First-principles data

formula & space group & system & theory & remark & result \\
\hline
Ga-Zn-O in the amorphous phase (Ga:Zn at. ratio 1:2) & - & Zn atom (bonded to 4 O; 3.09 Å from the defect) at an O vacancy (charge 0; the missing O was bonded to 4 Zn; nearest metals Zn at 1.5 Å, Zn at 1.6 Å, Zn at 1.9 Å, Zn at 2.2 Å and Zn at 3.1 Å) & r2SCAN & such values missed their lab check; a learned potential made the glass & zinc-67 quadrupolar coupling C_Q 32.6 MHz; asymmetry parameter η of the electric field gradient tensor 0.16 \\
amorphous HfSiO4 & - & reaction Hf-O + CH3OH → Hf-OCH3 + H-O of one molecule with one Hf-O bond, at one 2 Å bond picked for a low transition state, with the attacked Hf bonded to 6 O, and the leaving O to 1 Si and 1 Hf at an angle of 164° to the bond & rev-vdW-DF2 on r2SCAN+rVV10 geometries & barely checked against measurements; a learned potential made the glass; other bonds change too; probably about 0.2 eV too low, to judge by coupled cluster on molecules; the search is unsure in glasses with a metal & transition-state energy relative to the gas-phase molecule and pristine glass -0.35 eV \\
reaction Ni(cyclo[CCHCHCHCH])(Cp)* → Ni(Cp)* + cyclo[CCHCHCHCH]* on Ni(111) & - & - & harmonic transition-state theory on r2SCAN+rVV10//rev-vdW-DF2 & the same calculation in rev-vdW-DF2 missed its lab check on barriers; an adsorbate's ring lies on the surface, and has nearly left its metal; no saddle, and the path may rise further & decadic logarithm of the forward rate coefficient in s⁻¹ at 200 °C 4.3; decadic logarithm of the forward rate coefficient in s⁻¹ at 300 °C 5.7; decadic logarithm of the forward rate coefficient in s⁻¹ at 400 °C 6.7 \\
HfZrO4 & Pc & Al on Zr's site next to F on O's site, polar orthorhombic phase, Hf and Zr in alternate (001) planes, charge +1, spin 1/2, on the O site with 2 Hf and 1 Zr at a mean 2.11 Å, about C1 symmetry, nucleus: Al with 5 O at 1.87 to 1.97 Å, part of the defect, 1.89 Å from the atom with the most spin & r2SCAN on HSE06 geometries & a lower, rearranged state exists; the isotropic part lacks core polarization & ²⁷Al isotropic hyperfine coupling constant -30.9 MHz; ²⁷Al anisotropic hyperfine constant b (A∥ = a + 2b) 0.70 MHz \\
baddeleyite (ZrO₂) & - & Cl replacing O adjacent to Si replacing Zr (ClO–SiZr), ground-state structure at each charge state q & DD-r2SCAN & not checked against measurements & charge-state transition level (+/-) referenced to the VBM 5.35 eV; dε(+1/-1)/dP, referenced to the VBM 4 meV/GPa; pressure dependence of the (+1/-1) level depth below E_C, d(E_C − E_T)/dP -2 meV/GPa \\
ZrO₂ on Al₂O₃ (both amorphous) & - & O atom (bonded to 4 Zr at 2.11 to 2.50 Å; 2.1 Å from the defect's centre; 4.4 Å into the amorphous ZrO2 from the interface) at an O vacancy (charge +2; 5.5 Å into the amorphous ZrO2 from the interface) in a stack & r2SCAN ΔSCF on HSE06 geometries & atoms' shifts narrowly missed their lab check; one small model of the interface; includes a wider rearrangement of the stack & defect-induced shift in the O 1s binding energy of the same atom 0.42 eV \\
amorphous multicomponent oxide with In, Ga and Zn cations in a mole ratio of 2:1:3 & - & In atom (bonded to 5 O at 2.07 to 2.26 Å), undefected host, quenched structure no. 7 & r2SCAN with semicore states & such values missed their lab check, which had only other elements; a learned potential made the glass & ¹¹⁵In nuclear quadrupole coupling constant (C_Q) 195 MHz \\
a free-standing (0001) film of 10 cation layers cut from wurtzite (P63mc) GaN & - & 2×2 cell, with 1 × (N³⁻ added on the positive face and N³⁻ taken off on the negative face) per 35 Å² cell & r2SCAN+rVV10 & not checked against measurements & average Bader charge on the cations of cation plane 7, counting from the surface with positive polarization charge 1.62 e; average Bader charge on the cations of cation plane 8, counting from the surface with positive polarization charge 1.62 e; average Bader charge on the cations of cation plane 9, counting from the surface with positive polarization charge 1.62 e; average Bader charge on the cations of cation plane 10, counting from the surface with positive polarization charge 1.48 e \\
amorphous InGaZnO₄ generated with a cooling rate of 270 K/ps & - & O atom (of a hydroxyl; neighbours Ga at 1.85 Å (which has 4 O), Ga at 1.99 Å (5 O); H at 0.982 Å; 0.98 Å from the defect) at interstitial H (charge +1; as a hydroxyl; nearest metals Ga at 2.3 Å, Zn at 2.5 Å, Zn at 2.6 Å, Ga at 2.6 Å and Zn at 2.8 Å), broadened by 1 eV, energy scale aligned to the experimental peak of ZnO & r2SCAN with a full core hole & such values missed their lab check; a learned potential made the glass; includes a lasting rearrangement of the glass & oxygen K-edge photoabsorption onset (defined by σ reaching 0.25 Mb) 533.81 eV; O K-edge XAS centroid (528–548 eV) 539.99 eV; O K-edge XAS peak position (1st of 4 peaks) 536.3 eV; hν at the 2nd of 4 O K-edge absorption maxima 539.8 eV; energy of the 3rd of 4 absorption maxima at the oxygen K edge 544.6 eV; position of the 4th of 4 absorption peaks at the O K edge 546.0 eV \\
pristine (100) face of TiN & - & ordered monolayer of the carboxylic acid C12H22O2 (R-COOH → RCOO* + ½ H2, R = undec-10-enyl), areal density 3.2 nm⁻², 2-molecule supercell & optB88-vdW on rev-vdW-DF2 geometries & not checked against measurements & energy change per molecule on reaction of the gas with the uncoated surface (negative if energy is released) -3.48 eV \\
pristine (110) facet of rutile-type TiO₂ & - & Mo atom (in F4Mo; bonded to 4 F, and to 2 O of the surface) of reacted MoF6 (split into F4MoO (with O from the slab, on O and Ti) and 2 × F (on Ti)), θ = 0.87 nm⁻² & r2SCAN ΔSCF on r2SCAN+rVV10 geometries & its lab check passed, but had no case like this; its calibration, in a metal, may not carry over; other products may be lower; less sure, as electrons probably drifted into a level that the hole pulls down; functionals disagree widely; less sure for a transition metal in a compound & Mo 3d5/2 BE (vs. E_vac of the adsorbate-free surface, one-point calibration to experiment) 239.01 eV \\
PtO(acac)* → PtO* + acac* on Pt(111) & - & acac: acetylacetonate & harmonic transition-state theory on rev-vdW-DF2 & this method missed its lab check on barriers & decadic logarithm of the forward rate coefficient in s⁻¹ at 200 °C 1.3; decadic logarithm of the forward rate coefficient in s⁻¹ at 300 °C 3.6; decadic logarithm of the forward rate coefficient in s⁻¹ at 400 °C 5.1; log10 of the reverse rate coefficient in s⁻¹ per surface site at 300 °C, for unit coverages of the reacting species 7.1 \\
gaseous ZrCl3(dmp) & - & name: trichloro(3-dimethylaminopropyl)zirconium & binary-encounter-Bethe (BEB) theory on G0W0 levels//ωB97X-D3(BJ) & not checked against measurements & total electron-impact ionization cross section at 70 eV 31.5 Å²; total electron-impact ionization cross section at 100 eV 30.4 Å²; total electron-impact ionization cross section at 200 eV 23.7 Å²; total electron-impact ionization cross section at 500 eV 13.7 Å²; total electron-impact ionization cross section at 1000 eV 8.28 Å² \\
bilayer of SnSSe (Se-Sn-S from the bottom) on SnSSe (S-Sn-Se from the bottom) in AbC AbC stacking & - & stacking order: bottom → top, anions: uppercase & rev-vdW-DF2 & not checked against measurements & valence band edge E_v relative to the vacuum above the top surface -6.455 eV; energy of the conduction band bottom with the top-side vacuum level set to zero -5.703 eV \\
amorphous multicomponent oxide with In, Ga and Zn cations in a mole ratio of 2:1:2 & - & Zn atom (bonded to 4 O; 3.71 Å from the defect) at interstitial H (charge -1; as H on metal; nearest metals Zn at 1.6 Å, In at 2.1 Å, In at 2.6 Å, In at 3.0 Å and In at 3.4 Å) & r2SCAN & not checked against measurements; a learned potential made the glass; usually not the lowest form at this charge; without the cell's charged background, about 0.2 eV higher per unit of positive charge; with the core hole its sign may differ & initial-state Zn 1s core-level binding energy shift relative to the Zn average in the defect-free film -0.46 eV; Zn 1s binding energy shift in the initial-state approximation, relative to the same atom without the defect -0.06 eV \\
[AuBr(H₂O)](aq) & - & linear complex, total spin 0 & B3LYP-D4/C-PCM with no outer waters & - & largest harmonic wavenumber 3787 1/cm \\
pristine cobalt (0001) substrate & - & surface Co atom (bonded to 9 Co, and to 2 C and Ru of the adsorbate; 0.3 Å above the adsorbate-free surface's top heavy atom) beside intact adsorbed RuCp2, θ = 1.19 nm⁻² & PBEsol ΔSCF on r2SCAN+rVV10 geometries & its lab check passed, but had no case like this; partly dissociated, with a bond stretched by over 18%; its calibration, in a metal, may not carry over; at best metastable, as a reacted form is lower; about the mean of a spin-split line & E_B(Co 2p3/2) (E_F = 0, calibrated to one experimental line) 778.28 eV \\
w-Al₀.₈₆Sc₀.₁₄N(0001) capacitor (Ir(111) electrodes, shorted, V = 0) & - & single-domain ordered-alloy slab with 8 cation planes, minority cations forming zigzag chains, fcc iridium strained to fit the slab, atomically abrupt interfaces & HSE06 band edges on the r2SCAN+rVV10 line-up & this method missed its lab check & n-type SBH (polarization away from the interface) 2.56 eV; electron Schottky barrier height with polarization pointing toward the interface 2.86 eV; p-type Schottky barrier with polarisation pointing away from the interface 2.29 eV; hole barrier Φ_h at the interface with positive bound polarization charge 2.00 eV \\
amorphous multicomponent oxide with In, Ga and Zn cations in a mole ratio of 2:1:1 & - & O atom (neighbours In at 2.08 Å (which has 4 O), In at 2.20 Å (5 O), In at 2.22 Å (5 O), In at 2.23 Å (5 O); 2.3 Å from the defect) at an O vacancy (charge 0; the missing O was bonded to 3 In; nearest metals In at 1.7 Å, In at 1.9 Å, In at 2.3 Å, In at 3.1 Å and Ga at 3.3 Å), broadened by 1 eV, energy scale aligned to the experimental peak of ZnO & r2SCAN with a full core hole & not checked against measurements; a learned potential made the glass & O K-edge absorption cross section at the 1st of 3 peaks 0.91 Mb; σ_peak (O K-edge, 2nd of 3 peaks) 0.84 Mb; oxygen K-edge X-ray absorption cross section at peak 3 of 3 0.36 Mb \\
O vacancy with added H near the interface of SiO2 on the polar faces of 4H-SiC (model 3) & - & 0.8 Å from interface 1 on the amorphous SiO₂ side, Si-face (0001) 4H-SiC/SiO₂ interface & HISS & one site in one model; its depth differs with its charge; the same calculation in HSE06 missed its lab check & thermodynamic charge-state transition energy (+1/0) measured from the valence band top of 4H-SiC 2.17 eV; thermodynamic charge-state transition energy (0/-1) measured from the valence band top of 4H-SiC 3.34 eV \\
rhombohedral Bi₃SbTe₆ & R3̄m & F replacing Te (FTe), alloy with ordered site occupancy, 3a crystallographic site with 6 adjacent bismuth atoms, 3.26 Å away on average & r2SCAN+rVV10 with HSE06 band edges & this method missed its lab check & maximum stable charge state 1 e; lower end of the stable charge-state range -1 e \\
the reaction CH3CH2CHC* → CH3CHCHC* + H* on Al/Ru-terminated RuAl(110) & - & - & r2SCAN+rVV10//rev-vdW-DF2 & the same calculation in rev-vdW-DF2 missed its lab check; the slab's lower magnetic state isn't used & E_TS − E_IS, with the adsorbed reactant as initial state 0.58 eV \\
Ru(0001)-(2×2)-O (hcp hollow, 1/4 ML) & - & band of the rock of CH3 bonded to C (mixed with the C-C stretch of CH bonded to two C and Pt; the lower in wavenumber of 2 such; one mode per cell) at the reacting site after the step Pt(MeCp)Me3 → Pt(MeCp)Me2* + Me*, A_cell = 1.0 nm² & rev-vdW-DF2 & such values missed their lab check in r2SCAN+rVV10; the product may have lower forms & harmonic normal-mode frequency 955 1/cm \\
amorphous multicomponent oxide with In, Ga and Zn cations in a mole ratio of 1:1:2 & - & O atom (bonded to 2 Ga and 1 Zn; 2.43 Å from the defect) at interstitial H (charge -1; as H on metal; nearest metals Zn at 1.6 Å, Ga at 1.7 Å, Ga at 3.5 Å, In at 3.5 Å and In at 3.6 Å) & r2SCAN & not checked against measurements; a learned potential made the glass; usually not the lowest form at this charge; without the cell's charged background, about 0.2 eV higher per unit of positive charge; with the core hole its sign may differ & initial-state O 1s core-level binding energy shift relative to the O average in the defect-free film -0.08 eV; O 1s binding energy shift in the initial-state approximation, relative to the same atom without the defect -0.65 eV \\